Simulation summary

| Compound | Space group | Case | Theory | Frequency of the lowest Γ-point optical mode (negative values denote imaginary frequencies) [cm-1] |
|---|---|---|---|---|
| Al4PAs2Sb | Pmm2 | - | PET-OMat-S (machine-learned potential) | 69.05 |
| HfRe₂ | P6₃/mmc, #194 | (0001)-plane biaxial strain: +1.5%, cell clamped out of plane | r2SCAN | 67.84 |